clean strained-Si (001) surface (2×1, +1.5% in-plane strain), reaction Pb (adatom) + Si (top layer) → Pb (top layer) + Si (adatom) (an adatom's exchange into the top layer), 2.44 nm² slab cell; HSE06-D3(BJ)//r2SCAN+rVV10 (remark: not checked against measurements; a bare dimer is flat rather than buckled in some state; a structure isn't fully relaxed; its electronic state is in doubt; on this stretched face a flat dimer may be lower); Ea 1.95 eV; reverse barrier height Eb,rev 1.52 eV
N diffusion along the coincidence interface of Mo(110) with TiN(001), 12:10 lattice match, 26.2° rotation, strains of -1.9% and -4.1% in TiN; DFT (r2SCAN) (remark: this method missed its lab check; an idealized interface); total activation energy for diffusion along [-111] 1.68 eV; total activation energy for diffusion along [1-12] 1.76 eV; activation energy in the easiest direction minus the bulk value 0.89 eV; minimum Qgb plus segregation energy, relative to lattice diffusion -1.43 eV
amorphous Ni60Al15N25, melt-quenched, begun with parallel moments, atoms at rest, two spin channels in parallel; PBEsol + Kubo-Greenwood (remark: this method missed its lab check on glasses; spin mixing could raise it; some light atoms bonded to each other; a learned potential made the glass); residual resistivity 217 μΩ-cm
a-In–Ga–Zn–O with cation ratio In:Ga:Zn = 2:1:1, Ga atom (bonded to 5 O at 1.88 to 2.10 Å) (the lower in coupling of 2 such), pristine, quenched model 8; HSE06 on r2SCAN geometries (remark: such values missed their lab check; a learned potential made the glass); ⁷¹Ga quadrupole coupling C_Q (eQV_zz/h) -19.4 MHz
hafnium(IV) oxide (Pca21), complex of Si on the Hf site and Mg on the Hf site, charge -3, spin 1/2, about C1 symmetry, nucleus: O with 1 Si at 1.70 Å and 2 Hf at 2.08 to 2.23 Å, 1.7 Å from the atom with the most spin; PBEsol on HSE06 geometries (remark: the electron may be partly the host's own; the sign means little, as η is near 1); ¹⁷O quadrupolar coupling constant CQ -3.40 MHz
rutile titanium(IV) oxide (P42/mnm), Au on the Ti site, magnetic moment 1 μB in charge state 0 and 0 μB in charge state -1, metastable configuration in charge states 0 and -1; hybrid DFT (HSE06) (remark: one charge is never the lowest (negative U); depends on the cell's size; the host also self-traps holes; a lower state was found; such energies were too low in their lab check); vertical emission energy for radiative capture of a hole by the defect in charge state -1 0.38 eV; vertical hole photoionization energy of the defect in charge state 0 2.54 eV
zinc-blende gallium monoarsenide, complex of the H interstitial and Si on the Ga site, charge +1, spin 1/2, about C3v symmetry, nucleus: Ga with 4 As at 2.44 to 2.46 Å, 5.88 Å from the atom with the most spin, mean of 3 alike; PBEsol on HSE06 geometries (remark: this charge is never the stable one); spin density integrated over the atom's Voronoi cell 0.014 electrons
hafnium zirconate (Pc), Co on the Hf site, polar orthorhombic phase, Hf and Zr in alternate (001) planes, charge 0, spin 5/2, about C1 symmetry, nucleus: Zr with 7 O at 2.05 to 2.29 Å, 3.65 Å from the atom with the most spin; DD-PBE0 on HSE06 geometries (remark: hardly checked against measurements for such a metal; a lower, rearranged state exists; the isotropic part lacks core polarization); ⁹¹Zr anisotropic hyperfine coupling constant b (A∥ = a + 2b) -0.46 MHz
Ti vacancy in a stack of amorphous ZrO2 between TiN(001) electrodes with 5.2 more O per nm², electrode surface layer at interface 1, local coordination 5×N + 1×O, areal concentration 8.6×10¹³ cm⁻²; hybrid DFT (HSE06) (remark: one site in one model; includes another atom's leaving its site; includes a wider rearrangement of the stack; another form of the defect shifts it differently; only its sign was checked against measurements); Δφbn (positive if EWF rises) 0.00 eV
β-gallium sesquioxide, complex of an O vacancy and Ca on the Ga site, charge 0, spin 1/2, on the O site with 3 Ga at a mean 1.91 Å and the Ga site with 6 O at a mean 2.00 Å, about C1 symmetry, nucleus: O with 4 Ga at 1.86 to 2.07 Å, 1.86 Å from the atom with the most spin; DD-PBE0 on HSE06 geometries (remark: this charge is never the stable one); a_iso(¹⁷O) -34.3 MHz; anisotropic ¹⁷O hyperfine coupling constant b (A∥ = a + 2b) -7.28 MHz; ¹⁷O quadrupolar coupling constant CQ -2.43 MHz; spin density integrated over the atom's Voronoi cell 0.043 electrons
Pt (Fm-3m), free-standing 0.68 nm thick (111) film, 3 atomic layers, with 7.5 Cl atoms/nm² adsorbed in an ordered layer on the top face, 300 K, current along [10-1]; DFT (PBEsol) (remark: not checked against measurements; the adsorbed atoms are so close that they probably repel and overlap); width-normalised ballistic conductance for a chemical potential shift of -0.2 eV 13.2 G₀/nm; width-normalised ballistic conductance for a chemical potential shift of -0.1 eV 12.9 G₀/nm; width-normalised ballistic conductance for a chemical potential shift of +0.1 eV 12.3 G₀/nm; width-normalised ballistic conductance for a chemical potential shift of +0.2 eV 11.3 G₀/nm
8-formula-unit perovskite CaTiO3 cell containing 1 Bi and 1 Li in place of Ca atoms, most stable of the arrangements considered, mechanically free, symmetry Pm, pseudocubic a, b, c from shortest to longest; DFT (LDA) (remark: not checked against measurements; the perovskite cell's tilts and polarity may come from its cation order; the cell is polar, so this may be a frozen ferroelectric's response; includes local shifts around the defects); ionic polarization P_ion (nominal charges) 20.3 μC cm⁻²
amorphous hydrogenated silicon with 10 at.% hydrogen content (simulated as H12Si108), reaction Si-H + NH3 → Si-NH2 + H2 of one molecule with one Si-H bond, one 1.5 Å target bond screened for a low TS, attacked Si coordinated by H (1.50 Å), Si (2.35 Å), Si (2.36 Å) and Si (2.38 Å), leaving H coordinated by 1 Si; r2SCAN+rVV10 (remark: a learned potential made the glass; other bonds change too; some cells of the glass have a lower form; the highest of 2 saddles; rough, as the saddle's unstable mode wasn't resolved); zero-point energy (ZPE) contribution to the transition state energy, referenced to the isolated molecule and the empty glass 0.10 eV
clean Ag(111), ordered monolayer of the alkyne C10H18 (R-C≡CH → RCC* + ½ H2, R = octyl); optB88-vdW on rev-vdW-DF2 geometries (remark: this kind of calculation missed its lab check); grafting density giving the lowest per-molecule energy (of 3.97, 4.63 and 5.56) 5.56 molecules/nm²
niobium subnitride (P-31m), F trapped at a vacancy of N, energetically preferred inequivalent N site, F surrounded by 6 Nb, with vacancy formation, μ(F) set by HF giving off H2, removed N relative to the element; PBEsol on rescaled r2SCAN geometries (remark: not checked against measurements); E_sol (no ZPE) 5.14 eV; ZPE-corrected solution energy (ZPE from r2SCAN) 5.07 eV
gallium zinc oxide (amorphous, 1 Ga per 5 Zn), Ga atom (bonded to 4 O at 1.81 to 1.87 Å) (the highest in coupling of 3 such), pristine, quenched model 6; DFT (r2SCAN) (remark: such values missed their lab check; a learned potential made the glass); ⁷¹Ga quadrupole coupling C_Q (eQV_zz/h) 17.2 MHz; asymmetry parameter η of the electric field gradient tensor 0.74
cyclo-C(CH2CH3)CH2CH2CH2CH adsorbed on Ir(100); r2SCAN+rVV10//rev-vdW-DF2 (remark: the same calculation in rev-vdW-DF2 missed its lab check on binding energies); free energy of adsorption with harmonic vibrational contributions at 200 °C and 10 Pa -0.84 eV; free energy of adsorption with harmonic vibrational contributions at 300 °C and 10 Pa -0.55 eV; free energy of adsorption with harmonic vibrational contributions at 400 °C and 10 Pa -0.26 eV
hafnium(IV) silicate (I41/amd), Ta on the Si site; DD-RSH-CAM (remark: a further charge may be stable; the carriers may be the host's own; a charge may not be stable; this method missed its lab check); lowest thermodynamically stable charge state -5 e
product complex of the gas-phase ligand exchange Co(acac)2 + Si2H6 → CoH(acac) + CH3C(O)CHC(CH3)OSiH2SiH3, quartet; acac: acetylacetonate; r2SCAN-D4//ωB97X-D3(BJ) (remark: not checked against measurements); enthalpy change from the free reactants at 298 K 75.7 kJ mol⁻¹
indium gallium oxide (amorphous, 1 In per 1 Ga), O atom (bonded to 2 In and 2 Ga; 3.72 Å from the defect) at an O vacancy with one H 2.4 Å away (charge -1; as H on metal; the missing O was bonded to 1 In and 2 Ga; the metals nearest to the vacant site are Ga at 1.3 Å, In at 1.9 Å, Ga at 2.2 Å, Ga at 3.6 Å and In at 3.6 Å); DFT (r2SCAN) (remark: such values missed their lab check; a learned potential made the glass; metals trap two of the electrons, and in HSE06 such forms are almost never as stable as charge +1); C_Q (e²qQ/h) of ¹⁷O 3.16 MHz; asymmetry parameter η of the electric field gradient tensor 0.45
Ir in place of one Ru atom 0.7 Å below the Ru(10-10) surface; r2SCAN+rVV10 on rescaled rev-vdW-DF2 geometries (remark: the same calculation in rev-vdW-DF2 missed its lab check on pure metals); substitutional formation energy E_form (Ir supplied by solid iridium, Ru removed to solid ruthenium) -0.32 eV; E_segr from a like site at 4.6 Å depth to this site (negative if exothermic) -0.07 eV
Mn substituting for Si at the coherent interface of C54 TiSi2(001) with O-terminated α-quartz SiO2(0001), one solute atom per 0.59 nm², matched at 1:1 surface cells, rotated by 0.1°, SiO2 strained by -2.9% and -3.4%, with a the shortest axis and c the longest; DFT (PBEsol) (remark: the same calculation in r2SCAN missed its lab check; an idealized interface, with no sites tried inside the SiO2; may depend strongly on the coverage; the conductor would break within itself first; the fracture surfaces are metastable; the bare oxygen-rich face may have a lower form); solute-induced change in the work of separation per solute atom in the Rice-Wang model, solute on the TiSi2 side after fracture (negative = embrittling) -0.53 eV
α-cristobalite SiO2(101) at a hydroxyl coverage of 4.9 nm⁻² (one OH per silanol Si), reaction O-Si(NCO)3* + NH3 → O-Si(NCO)2(NH2)* + HNCO (co-reactant's ligand exchange; following O-H* + Si(NCO)4 → O-Si(NCO)3* + HNCO; the grafted Si is bonded to one O of the surface), periodic cell with a 1.63 nm² cross section; r2SCAN+rVV10 (remark: other bonds change too; the reference surface relaxed to a lower form); length of the new silicon–nitrogen bond in the reaction product 1.70 Å; length of the new hydrogen–oxygen bond in the reaction product 0.98 Å
nickel disilicide (Fm-3m), dissolved Na, rich limits from the elemental reference phases or the onset of spontaneous vacancy formation, neglecting secondary compound phases; PBEsol on r2SCAN geometries (remark: the same calculation in r2SCAN missed its lab check); Ni-rich equilibrium activation enthalpy of diffusion via V_Si, with its most stable site as the zero of energy 1.35 eV; Q (V_Si mechanism, equilibrium, Si-rich, from the most stable site) 2.02 eV